Simulation summary

According to revPBE, SrLa2Cu2O6 in I4/mmm has a density of states within about 0.4 eV of the Fermi level of 0.174 states/eV per atom.

At the DFT-LDA level, Zr4GeSb7 in Pm (-1.6% biaxial strain in the (001) plane) shows a density of states within about 0.4 eV of the Fermi level of 0.287 states/eV per atom.

At the DFT-LDA level, orthorhombic PbSnCl$_{6}$ in No. 51 (remark: doubtful) shows a density of states within about 0.4 eV of the Fermi level of 0.600 states/eV per atom.

At the DFT (PBE) level, Ni4GeSi in Pmmn (+1.6% uniaxial strain along [010]) shows a density of states within about 0.4 eV of the Fermi level of 0.547 states/eV per atom, an energy relative to the unstrained cell of 2.239 meV/atom and a uniaxial stress, positive in tension of 3.689 GPa.

According to DFT (PBEsol), orthorhombic WFe in No. 65 has a density of states within about 0.4 eV of the Fermi level of 0.833 states/eV per atom and a largest spin moment on one atom of 1.895 μB.

According to PBE+rVV10L, γ-pentaniobium trisilicide has a density of states within about 0.4 eV of the Fermi level of 0.685 states/eV per atom.

At the DFT (PBEsol) level, monoclinic HfZrTi$_{4}$N$_{6}$ in No. 5 shows a density of states within about 0.4 eV of the Fermi level of 0.407 states/eV per atom.

According to DFT (PBEsol), tetragonal La$_{3}$FeAl$_{2}$O$_{9}$ in No. 123 (at 12 GPa) has a density of states within about 0.4 eV of the Fermi level of 0.173 states/eV per atom and a spin polarisation near the Fermi level of -60.77 %.

According to r2SCAN+rVV10, monoclinic IrPt$_{2}$Ni$_{5}$Si$_{8}$ in No. 6 (under biaxial strain of +1.2% in the (001) plane) has a density of states within about 0.4 eV of the Fermi level of 0.251 states/eV per atom, an energy relative to the unstrained cell of 4.257 meV/atom and a mean in-plane stress, positive in tension of 4.295 GPa.

According to r2SCAN meta-GGA, Si5C7 in Cm (+1% biaxial strain in the (010) plane) has a density of states within about 0.4 eV of the Fermi level of 0.089 states/eV per atom, an energy relative to the unstrained cell of 2.670 meV/atom and a mean in-plane stress, positive in tension of 3.878 GPa.

According to revPBE, cubic Mn$_{3}$InC in No. 221 (spin-polarized, FM) has a density of states within about 0.4 eV of the Fermi level of 0.917 states/eV per atom, a spin polarisation near the Fermi level of -31.52 % and a largest spin moment on one atom of 1.475 μB.

According to DFT (PBE), orthorhombic VPt$_{2}$NiSi$_{2}$ in No. 26 has a density of states within about 0.4 eV of the Fermi level of 0.648 states/eV per atom, a spin polarisation near the Fermi level of 12.87 % and a largest spin moment on one atom of 1.443 μB.

At the WC level, orthorhombic ZrTi$_{2}$TaSi$_{8}$ in No. 21 shows a density of states within about 0.4 eV of the Fermi level of 0.287 states/eV per atom.

At the DFT (PBE) level, tetragonal CoIr in No. 99 shows a density of states within about 0.4 eV of the Fermi level of 1.289 states/eV per atom, a spin polarisation near the Fermi level of -22.37 %, a largest spin moment on one atom of 1.757 μB and an energy relative to the P4/nmm order with 17% unlike pairs of -1.226 meV/atom.

At the vdW-DF-cx level, orthorhombic ordered WGe$_{0.25}$Si$_{1.75}$ in No. 38 (at 4 GPa) shows a density of states within about 0.4 eV of the Fermi level of 0.124 states/eV per atom.

At the revPBE level, PtRuIr2Si8 in Pmm2 shows a density of states within about 0.4 eV of the Fermi level of 0.378 states/eV per atom.

At the r2SCAN meta-GGA level, monoclinic Ti$_{2}$TaCo$_{3}$ in No. 8 shows a density of states within about 0.4 eV of the Fermi level of 0.879 states/eV per atom.

At the DFT-LDA level, orthorhombic AlBAs$_{2}$ in No. 38 shows a density of states within about 0.4 eV of the Fermi level of 0.312 states/eV per atom.

At the LDA (VWN) level, trigonal ordered NbWSe$_{2.5}$Te$_{1.5}$ in No. 156 shows a density of states within about 0.4 eV of the Fermi level of 0.433 states/eV per atom.

According to DFT-LDA, monoclinic ordered WSe$_{0.5}$Te$_{1.5}$ in No. 6 (+3% uniaxial strain parallel to [010]) has a density of states within about 0.4 eV of the Fermi level of 0.280 states/eV per atom.

According to DFT (PBE), trigonal Hf$_{4}$ZrTa$_{5}$Si$_{6}$ in No. 143 (+3.6% biaxial strain in (0001), no Poisson relaxation) has a density of states within about 0.4 eV of the Fermi level of 0.637 states/eV per atom.

According to DFT (PBEsol), Sc2NbVAl4Sb4 in C222 (+1.6% biaxial strain in the (010) plane) has a density of states within about 0.4 eV of the Fermi level of 0.549 states/eV per atom, an energy relative to the unstrained cell of 6.003 meV/atom and a mean in-plane stress, positive in tension of 3.122 GPa.

At the DFT-LDA level, trigonal Ge$_{11}$C in No. 156 shows a density of states within about 0.4 eV of the Fermi level of 0.090 states/eV per atom.

According to DFT (PBE), monoclinic ordered Zr$_{0.25}$Hf$_{0.75}$Si$_{2}$ in No. 8 (keeping the ZrTi$_{3}$Si$_{8}$ lattice) has a density of states within about 0.4 eV of the Fermi level of 0.214 states/eV per atom.

According to PBE+D3, cubic tin ditelluride (SnTe$_{2}$) in No. 227 has a density of states within about 0.4 eV of the Fermi level of 0.553 states/eV per atom.

At the DFT (PBEsol) level, orthorhombic MnFe$_{2}$Pd$_{4}$Ni$_{5}$ in No. 25 (under biaxial strain of +2% in the (001) plane) shows a density of states within about 0.4 eV of the Fermi level of 0.844 states/eV per atom, a spin polarisation near the Fermi level of -43.85 %, a largest spin moment on one atom of 3.457 μB, an energy relative to the unstrained cell of 7.346 meV/atom and a mean in-plane stress, positive in tension of 4.660 GPa.

At the PBE+D3(BJ) level, orthorhombic antimony (Sb) in No. 64 shows a density of states within about 0.4 eV of the Fermi level of 0.258 states/eV per atom and a highest zone-centre vibration of the computed cell of 154.6 cm⁻¹.

According to DFT (PBEsol), orthorhombic Ba$_{4}$BiSb in No. 65 has a density of states within about 0.4 eV of the Fermi level of 0.554 states/eV per atom and an energy relative to the I4mm order of 0.128 meV/atom.

According to DFT (PBE), Ti8Al4CN3 in P-3m1 (+0.75% biaxial strain in the (10-10) plane) has a density of states within about 0.4 eV of the Fermi level of 0.458 states/eV per atom, an energy relative to the unstrained cell of 1.520 meV/atom and a mean in-plane stress, positive in tension of 2.461 GPa.

According to MS2, monoclinic Ge$_{2}$Si$_{5}$C$_{5}$ in No. 8 (at 8 GPa) (remark: doubtful: the cells may differ in a second way, such as a distortion that only some of them made, so their differences needn't come from the stated change) has a density of states within about 0.4 eV of the Fermi level of 0.241 states/eV per atom.

According to PBE+D3, Si7C4Ge3 in Cm has a density of states within about 0.4 eV of the Fermi level of 0.128 states/eV per atom.

According to DFT (PBEsol), orthorhombic ZrNbN$_{2}$ in No. 51 has a density of states within about 0.4 eV of the Fermi level of 0.395 states/eV per atom.